According to r2SCAN, LaInNi$_2$O$_6$ (R3, No. 146) (remark: doubtful: it includes the strain energy of another functional's geometry) has a formation energy of -1.93 eV/atom.